amorphous gallium-zinc oxide (2:1 Ga:Zn), O atom (bonded to 2 Ga and 1 Zn; 2.71 Å from the defect) at interstitial H (charge +1; as a hydroxyl; nearest metals Ga at 2.3 Å, Ga at 2.4 Å, Ga at 2.6 Å, Ga at 3.3 Å and Ga at 3.3 Å)
functional: LAK on r²SCAN geometries
remark: such values missed their lab check; a learned potential made the glass; the sign means little, as η is near 1
C_Q(¹⁷O): -3.87 MHz

a-InGaZnO (In:Ga:Zn = 1:4:1), O atom (bonded to 1 In, 2 Ga and 1 Zn; 3.02 Å from the defect) at an O vacancy (charge 0; the missing O was bonded to 1 In and 2 Ga; nearest metals In at 1.2 Å, Ga at 1.6 Å, Ga at 3.2 Å, Ga at 3.3 Å and Ga at 3.4 Å)
functional: r2SCAN
remark: such values missed their lab check; a learned potential made the glass; includes a lasting rearrangement of the glass
C_Q(¹⁷O): -3.81 MHz
EFG asymmetry parameter η: 0.47

amorphous indium-zinc oxide (1:5 In:Zn), O atom (bonded to 1 In and 3 Zn at 2.01 to 2.19 Å), quenched structure 4, no defects
functional: r²SCAN with semicore states
remark: such values missed their lab check; a learned potential made the glass
C_Q(¹⁷O): -4.06 MHz

amorphous indium-gallium oxide (2:1 In:Ga), O atom (bonded to 3 In at 2.09 to 2.14 Å), quenched structure 7, no defects
functional: LAK on r²SCAN geometries
remark: such values missed their lab check; a learned potential made the glass
C_Q(¹⁷O): 3.66 MHz

amorphous gallium-zinc oxide (5:1 Ga:Zn), O atom (bonded to 2 Ga and 1 Zn at 1.83 to 1.92 Å), quenched structure 7, no defects
functional: LAK on r²SCAN geometries
remark: such values missed their lab check; a learned potential made the glass
C_Q(¹⁷O): 6.35 MHz

a-InGaZnO (In:Ga:Zn = 2:3:1), O atom (bonded to 3 Ga at 1.85 to 1.95 Å), quenched structure 8, no defects
functional: LAK on r²SCAN geometries
remark: such values missed their lab check; a learned potential made the glass
C_Q(¹⁷O): 6.00 MHz

amorphous form of In<sub>2</sub>O<sub>3</sub>, O atom (bonded to 4 In; 2.64 Å from the defect) at interstitial H (charge +1; as a hydroxyl; nearest metals In at 2.6 Å, In at 2.6 Å, In at 2.6 Å, In at 2.7 Å and In at 2.8 Å)
functional: HSE06 on r²SCAN geometries
remark: such values missed their lab check; a learned potential made the glass; the sign means little, as η is near 1
C_Q(¹⁷O): -2.14 MHz

amorphous Ga-Zn oxide (Ga:Zn = 1:5), O atom (bonded to 4 Zn; 3.89 Å from the defect) at an O vacancy holding two H (charge 0; as two H on metals; the missing O was bonded to 4 Zn; nearest metals Zn at 1.6 Å, Zn at 2.1 Å, Zn at 2.1 Å, Zn at 2.7 Å and Zn at 3.5 Å)
functional: r2SCAN
remark: such values missed their lab check; a learned potential made the glass; includes a lasting rearrangement of the glass
C_Q(¹⁷O): 1.78 MHz
EFG asymmetry parameter η: 0.60

amorphous InGaZnO<sub>4</sub> cooled from the melt at 270 K/ps, O atom (bonded to 1 In, 2 Ga and 1 Zn; to 2 In and 1 Ga without the defect; 2.57 Å from the defect) at an O vacancy with one H 3.6 Å away (charge -1; as H on metal; the missing O was bonded to 2 In and 1 Ga; the metals nearest to the vacant site are Zn at 1.5 Å, In at 1.9 Å, Zn at 2.1 Å, Zn at 2.6 Å and Ga at 3.0 Å)
functional: r2SCAN
remark: such values missed their lab check; a learned potential made the glass; metals trap two of the electrons, and in HSE06 such forms are almost never as stable as charge +1; includes a lasting rearrangement of the glass
C_Q(¹⁷O): -1.77 MHz
EFG asymmetry parameter η: 0.80

amorphous In-Ga-Zn oxide (In:Ga:Zn = 5:1:6), O atom (bonded to 3 In and 1 Zn; 2.58 Å from the defect) at an O vacancy holding one H (charge -1; as H on metal; the missing O was bonded to 2 In and 1 Ga; nearest metals Ga at 1.6 Å, In at 1.7 Å, In at 2.4 Å, Zn at 3.3 Å and Zn at 3.7 Å)
functional: HSE06 on r²SCAN geometries
remark: such values missed their lab check; a learned potential made the glass; it may ionize in a larger cell; metals trap two of the electrons, and in HSE06 such forms are almost never as stable as charge +1
C_Q(¹⁷O): 3.64 MHz

amorphous In-Ga-Zn oxide (In:Ga:Zn = 1:3:6), O atom (of a hydroxyl; neighbours Ga at 1.86 Å (which has 4 O), Zn at 1.97 Å (4 O); H at 1.018 Å; 1.02 Å from the defect) at interstitial H (charge +1; as a hydroxyl; nearest metals Ga at 2.2 Å, Zn at 2.3 Å, Zn at 2.3 Å, Zn at 2.7 Å and Zn at 2.8 Å)
functional: r2SCAN
remark: such values missed their lab check; a learned potential made the glass; includes a lasting rearrangement of the glass
C_Q(¹⁷O): 6.00 MHz
EFG asymmetry parameter η: 0.05

amorphous gallium-zinc oxide (1:1 Ga:Zn), O atom (bonded to 1 Ga and 2 Zn; 3.67 Å from the defect) at an O vacancy (charge +2; the missing O was bonded to 4 Zn; nearest metals Zn at 1.8 Å, Zn at 2.1 Å, Zn at 2.4 Å, Zn at 2.5 Å and Ga at 3.0 Å)
functional: r2SCAN
remark: such values missed their lab check; a learned potential made the glass
C_Q(¹⁷O): 3.69 MHz
EFG asymmetry parameter η: 0.30

amorphous indium-zinc oxide (1:2 In:Zn), O atom (bonded to 4 Zn at 1.95 to 2.02 Å), quenched structure 4, no defects
functional: LAK on r²SCAN geometries
remark: such values missed their lab check; a learned potential made the glass
C_Q(¹⁷O): -2.39 MHz

amorphous indium-gallium oxide (1:1 In:Ga), O atom (bonded to 1 In and 2 Ga; 2.70 Å from the defect) at an O vacancy holding one H (charge -1; as H on metal; the missing O was bonded to 1 In and 2 Ga; nearest metals Ga at 2.0 Å, Ga at 2.2 Å, In at 2.3 Å, In at 2.8 Å and In at 3.5 Å)
functional: r2SCAN
remark: such values missed their lab check; a learned potential made the glass; metals trap two of the electrons, and in HSE06 such forms are almost never as stable as charge +1; includes a lasting rearrangement of the glass
C_Q(¹⁷O): 5.71 MHz
EFG asymmetry parameter η: 0.32

amorphous indium-zinc oxide (2:1 In:Zn), O atom (bonded to 4 In; 3.86 Å from the defect) at interstitial H (charge -1; as a hydroxyl; nearest metals Zn at 2.4 Å, In at 2.6 Å, In at 2.7 Å, Zn at 2.8 Å and In at 2.9 Å)
functional: LAK on r²SCAN geometries
remark: such values missed their lab check; a learned potential made the glass; it may ionize in a larger cell; metals trap two of the electrons, and in HSE06 such forms are almost never as stable as charge +1; includes a lasting rearrangement of the glass
C_Q(¹⁷O): -2.64 MHz

amorphous indium-gallium oxide (1:5 In:Ga), O atom (bonded to 4 Ga at 1.83 to 2.23 Å), quenched structure 5, no defects
functional: LAK on r²SCAN geometries
remark: such values missed their lab check; a learned potential made the glass
C_Q(¹⁷O): -4.49 MHz

amorphous indium-gallium oxide (3:1 In:Ga), O atom (bonded to 2 In and 1 Ga; 3.74 Å from the defect) at an O vacancy holding one H (charge +1; as H on metal; the missing O was bonded to 2 In and 2 Ga; nearest metals Ga at 1.9 Å, In at 2.3 Å, Ga at 2.4 Å, In at 2.5 Å and Ga at 3.4 Å)
functional: LAK on r²SCAN geometries
remark: such values missed their lab check; a learned potential made the glass; the structure isn't a minimum in HSE06; includes a lasting rearrangement of the glass
C_Q(¹⁷O): 5.10 MHz

a-InGaZnO (In:Ga:Zn = 3:2:1), O atom (bonded to 2 In and 1 Ga; 2.80 Å from the defect) at interstitial H (charge +1; as a hydroxyl; nearest metals In at 2.6 Å, In at 2.6 Å, Ga at 2.6 Å, Ga at 2.7 Å and In at 3.0 Å)
functional: r2SCAN
remark: such values missed their lab check; a learned potential made the glass
C_Q(¹⁷O): 5.27 MHz
EFG asymmetry parameter η: 0.30

a-InGaZnO (In:Ga:Zn = 10:1:1), O atom (bonded to 3 In and 1 Ga; 3.63 Å from the defect) at interstitial H (charge -1; as a hydroxyl; nearest metals In at 2.5 Å, In at 2.6 Å, In at 2.7 Å, In at 2.7 Å and In at 3.0 Å)
functional: r2SCAN
remark: such values missed their lab check; a learned potential made the glass; it may ionize in a larger cell; metals trap two of the electrons, and in HSE06 such forms are almost never as stable as charge +1; includes a lasting rearrangement of the glass
C_Q(¹⁷O): -2.58 MHz
EFG asymmetry parameter η: 0.62

amorphous gallium-zinc oxide (1:2 Ga:Zn), O atom (bonded to 1 Ga and 3 Zn; 3.27 Å from the defect) at interstitial H (charge -1; as a hydroxyl; nearest metals Zn at 2.4 Å, Ga at 2.6 Å, Zn at 2.6 Å, Ga at 2.6 Å and Zn at 3.0 Å)
functional: HSE06 on r²SCAN geometries
remark: such values missed their lab check; a learned potential made the glass; metals trap two of the electrons, and in HSE06 such forms are almost never as stable as charge +1
C_Q(¹⁷O): 2.21 MHz

amorphous In-Ga-Zn oxide (In:Ga:Zn = 5:1:3), O atom (bonded to 2 In and 2 Zn; 2.97 Å from the defect) at interstitial H (charge +1; as a hydroxyl; nearest metals In at 2.5 Å, In at 2.6 Å, Zn at 2.6 Å, In at 2.7 Å and Zn at 2.7 Å)
functional: LAK on r²SCAN geometries
remark: such values missed their lab check; a learned potential made the glass
C_Q(¹⁷O): 2.68 MHz

amorphous In-Ga-Zn oxide (In:Ga:Zn = 1:2:1), O atom (bonded to 1 In, 1 Ga and 1 Zn; 2.53 Å from the defect) at interstitial H (charge -1; as a hydroxyl; nearest metals Ga at 2.3 Å, Ga at 2.3 Å, Zn at 2.8 Å, Zn at 3.0 Å and In at 3.0 Å)
functional: HSE06 on r²SCAN geometries
remark: such values missed their lab check; a learned potential made the glass; metals trap two of the electrons, and in HSE06 such forms are almost never as stable as charge +1; includes a lasting rearrangement of the glass
C_Q(¹⁷O): 5.39 MHz

amorphous Ga2O3, O atom (bonded to 3 Ga at 1.78 to 2.00 Å), defect-free, quenched sample 5
functional: LAK on r²SCAN geometries
remark: such values missed their lab check; a learned potential made the glass
C_Q(¹⁷O): 5.02 MHz

amorphous indium-zinc oxide (5:1 In:Zn), O atom (bonded to 4 In at 2.10 to 2.34 Å), quenched structure 4, no defects
functional: LAK on r²SCAN geometries
remark: such values missed their lab check; a learned potential made the glass
C_Q(¹⁷O): 2.36 MHz

a-InGaZnO (In:Ga:Zn = 1:1:2), O atom (bonded to 2 Ga and 1 Zn; 3.66 Å from the defect) at an O vacancy with one H 3.1 Å away (charge -1; as H on metal; the missing O was bonded to 2 Ga and 1 Zn; the metals nearest to the vacant site are In at 1.8 Å, Zn at 2.1 Å, Ga at 2.7 Å, In at 3.0 Å and Ga at 3.1 Å)
functional: r2SCAN
remark: such values missed their lab check; a learned potential made the glass; it may ionize in a larger cell; metals trap two of the electrons, and in HSE06 such forms are almost never as stable as charge +1
C_Q(¹⁷O): 4.92 MHz
EFG asymmetry parameter η: 0.14

amorphous indium-zinc oxide (1:1 In:Zn), O atom (bonded to 2 In and 2 Zn; 3.69 Å from the defect) at an O vacancy with one H 3.6 Å away (charge -1; as H on metal; the missing O was bonded to 1 In and 3 Zn; the metals nearest to the vacant site are In at 2.0 Å, Zn at 2.1 Å, In at 2.4 Å, In at 2.6 Å and Zn at 3.1 Å)
functional: r2SCAN
remark: such values missed their lab check; a learned potential made the glass; it may ionize in a larger cell; metals trap two of the electrons, and in HSE06 such forms are almost never as stable as charge +1
C_Q(¹⁷O): 1.55 MHz
EFG asymmetry parameter η: 0.16

a-InGaZnO (In:Ga:Zn = 3:1:1), O atom (bonded to 2 In and 1 Ga; 3.16 Å from the defect) at an O vacancy holding one H (charge +1; as H on metal; the missing O was bonded to 2 In and 2 Zn; nearest metals Zn at 1.9 Å, Zn at 1.9 Å, In at 2.1 Å, In at 2.5 Å and Zn at 3.7 Å)
functional: r2SCAN
remark: such values missed their lab check; a learned potential made the glass
C_Q(¹⁷O): 3.81 MHz
EFG asymmetry parameter η: 0.21